Compound & Space group & Theory & Result \\
\hline
orthorhombic Hf2ZrS & No. 63 & r2SCAN meta-GGA & average QTAIM atomic volume of Hf 19.4 Å³; average QTAIM atomic volume of Zr 17.4 Å³; average QTAIM atomic volume of S 19.7 Å³ \\
tetragonal FePd4Cu4 & No. 139 & r2SCAN meta-GGA & average QTAIM atomic volume of Fe 10.5 Å³; average QTAIM atomic volume of Pd 15.7 Å³; average QTAIM atomic volume of Cu 11.4 Å³ \\
tetragonal SrZrPd2 & No. 123 & r2SCAN meta-GGA & average QTAIM atomic volume of Sr 19.6 Å³; average QTAIM atomic volume of Zr 14.3 Å³; average QTAIM atomic volume of Pd 27.2 Å³ \\
Sc6ZnSb2 & P-62m & r2SCAN meta-GGA & average QTAIM atomic volume of Sc 14.8 Å³; average QTAIM atomic volume of Zn 35.2 Å³; average QTAIM atomic volume of Sb 40.9 Å³ \\
trigonal K2LiFeH6 & No. 164 & r2SCAN meta-GGA & average QTAIM atomic volume of K 22.3 Å³; average QTAIM atomic volume of Li 3.4 Å³; average QTAIM atomic volume of Fe 11.4 Å³; average QTAIM atomic volume of H 11.9 Å³ \\
orthorhombic HfCrB4 & No. 65 & r2SCAN meta-GGA & average QTAIM atomic volume of Hf 11.5 Å³; average QTAIM atomic volume of Cr 8.7 Å³; average QTAIM atomic volume of B 8.3 Å³ \\
Sr3Y3MgSe8 & R-3m & r2SCAN+rVV10 & average QTAIM atomic volume of Sr 19.1 Å³; average QTAIM atomic volume of Y 15.5 Å³; average QTAIM atomic volume of Mg 6.4 Å³; average QTAIM atomic volume of Se 37.9 Å³ \\
TaMo3Ga2C2 & P3m1 & r2SCAN meta-GGA & average QTAIM atomic volume of Ta 13.6 Å³; average QTAIM atomic volume of Mo 13.8 Å³; average QTAIM atomic volume of Ga 16.9 Å³; average QTAIM atomic volume of C 9.6 Å³ \\
LaMg9Rh3 & C2/m & r2SCAN meta-GGA & average QTAIM atomic volume of La 26.2 Å³; average QTAIM atomic volume of Mg 9.6 Å³; average QTAIM atomic volume of Rh 48.4 Å³ \\
orthorhombic CsCeFeSe3 & No. 63 & r2SCAN+rVV10 & average QTAIM atomic volume of Cs 38.4 Å³; average QTAIM atomic volume of Ce 20.3 Å³; average QTAIM atomic volume of Fe 14.6 Å³; average QTAIM atomic volume of Se 37.6 Å³ \\
orthorhombic CsLiAm2O4 & No. 63 & r2SCAN meta-GGA & average QTAIM atomic volume of Cs 30.7 Å³; average QTAIM atomic volume of Li 2.9 Å³; average QTAIM atomic volume of Am 18.7 Å³; average QTAIM atomic volume of O 15.0 Å³ \\
CaAu2Al4Si & P4/nmm & r2SCAN meta-GGA & average QTAIM atomic volume of Ca 13.9 Å³; average QTAIM atomic volume of Au 36.6 Å³; average QTAIM atomic volume of Al 8.4 Å³; average QTAIM atomic volume of Si 29.7 Å³ \\
HfTiCo2Cu2Al2 & P-4m2 & r2SCAN meta-GGA & average QTAIM atomic volume of Hf 13.2 Å³; average QTAIM atomic volume of Ti 9.9 Å³; average QTAIM atomic volume of Co 17.7 Å³; average QTAIM atomic volume of Cu 16.5 Å³; average QTAIM atomic volume of Al 8.8 Å³ \\
hexagonal V4InC3 & No. 194 & r2SCAN meta-GGA & average QTAIM atomic volume of V 8.7 Å³; average QTAIM atomic volume of In 20.9 Å³; average QTAIM atomic volume of C 10.7 Å³ \\
Hf2NbSi2 & P4/mbm & r2SCAN meta-GGA & average QTAIM atomic volume of Hf 14.5 Å³; average QTAIM atomic volume of Nb 18.2 Å³; average QTAIM atomic volume of Si 19.5 Å³ \\
AcScTeO6 & P312 & r2SCAN meta-GGA & average QTAIM atomic volume of Sc 8.4 Å³; average QTAIM atomic volume of Ac 22.9 Å³; average QTAIM atomic volume of Te 8.4 Å³; average QTAIM atomic volume of O 15.5 Å³ \\
triclinic manganic oxide & No. 2 & r2SCAN+U & average QTAIM atomic volume of Mn 8.3 Å³; average QTAIM atomic volume of O 13.4 Å³ \\
monoclinic Sr2ZnGa2 & No. 12 & r2SCAN meta-GGA & average QTAIM atomic volume of Sr 21.6 Å³; average QTAIM atomic volume of Zn 23.8 Å³; average QTAIM atomic volume of Ga 32.2 Å³ \\
orthorhombic YMnAl & No. 62 & r2SCAN meta-GGA & average QTAIM atomic volume of Y 17.1 Å³; average QTAIM atomic volume of Mn 22.7 Å³; average QTAIM atomic volume of Al 24.3 Å³ \\
monoclinic Sr3P3N7 & No. 13 & r2SCAN meta-GGA & average QTAIM atomic volume of Sr 17.4 Å³; average QTAIM atomic volume of P 3.4 Å³; average QTAIM atomic volume of N 16.2 Å³ \\
tetragonal CeFe9Si4 & No. 140 & r2SCAN meta-GGA & average QTAIM atomic volume of Ce 19.7 Å³; average QTAIM atomic volume of Fe 11.8 Å³; average QTAIM atomic volume of Si 14.8 Å³ \\
orthorhombic Ba3Zn2Ga3 & No. 63 & r2SCAN meta-GGA & average QTAIM atomic volume of Ba 30.7 Å³; average QTAIM atomic volume of Zn 22.8 Å³; average QTAIM atomic volume of Ga 30.5 Å³ \\
orthorhombic MnSb2S4 & No. 62 & r2SCAN meta-GGA & average QTAIM atomic volume of Mn 11.6 Å³; average QTAIM atomic volume of Sb 22.7 Å³; average QTAIM atomic volume of S 26.2 Å³ \\
Sr2Pd4CuSb3 & P-4m2 & r2SCAN meta-GGA & average QTAIM atomic volume of Sr 19.1 Å³; average QTAIM atomic volume of Pd 22.4 Å³; average QTAIM atomic volume of Cu 16.5 Å³; average QTAIM atomic volume of Sb 25.7 Å³ \\
rhombohedral KNa2PuBr6 & No. 146 & r2SCAN+U & average QTAIM atomic volume of K 22.3 Å³; average QTAIM atomic volume of Na 10.0 Å³; average QTAIM atomic volume of Pu 21.9 Å³; average QTAIM atomic volume of Br 44.6 Å³ \\
monoclinic Nb2RhSe6 & No. 12 & r2SCAN+rVV10 & average QTAIM atomic volume of Rh 18.2 Å³; average QTAIM atomic volume of Nb 12.8 Å³; average QTAIM atomic volume of Se 25.5 Å³ \\
orthorhombic CeU2O6 & No. 71 & r2SCAN+U & average QTAIM atomic volume of Ce 15.4 Å³; average QTAIM atomic volume of U 15.8 Å³; average QTAIM atomic volume of O 12.5 Å³ \\
orthorhombic Ti4N & No. 65 & r2SCAN meta-GGA & average QTAIM atomic volume of Ti 15.3 Å³; average QTAIM atomic volume of N 11.5 Å³ \\
tetragonal Ta2Nb5W & No. 139 & r2SCAN meta-GGA & average QTAIM atomic volume of Ta 18.8 Å³; average QTAIM atomic volume of Nb 16.6 Å³; average QTAIM atomic volume of W 21.2 Å³ \\
Ti4Ru3Pt & Pmmm & r2SCAN meta-GGA & average QTAIM atomic volume of Ti 9.2 Å³; average QTAIM atomic volume of Ru 19.7 Å³; average QTAIM atomic volume of Pt 21.6 Å³ \\
cubic ScRhPtAl & No. 216 & r2SCAN meta-GGA & average QTAIM atomic volume of Sc 9.2 Å³; average QTAIM atomic volume of Rh 20.7 Å³; average QTAIM atomic volume of Pt 24.7 Å³; average QTAIM atomic volume of Al 6.9 Å³ \\
rhombohedral Y2Ni3Rh & No. 166 & r2SCAN meta-GGA & average QTAIM atomic volume of Y 14.5 Å³; average QTAIM atomic volume of Ni 15.1 Å³; average QTAIM atomic volume of Rh 19.9 Å³ \\